Calculated properties

At the transition-state theory on HSE06-D3(BJ)//r²SCAN+rVV10 level, the reaction [C2H5O]* + HfCl4 → Cl* + [C2H5O]HfCl3 at a full inhibitor layer of ethanol (bound by EtOH + OH* → C2H5O* + H2O; 5.6 per nm²) on OH-covered Cu₂O(100) (5.6 bridging OH per nm²), a model for native Cu oxide (surface cell area 1.43 nm², p = 10 Pa) (remark: not checked against measurements; a higher saddle may lie on the way; an unconfirmed saddle; other bonds change too; with estimated vibrations) shows a log10 of the reverse rate constant in s⁻¹ at 250 °C of -3.6.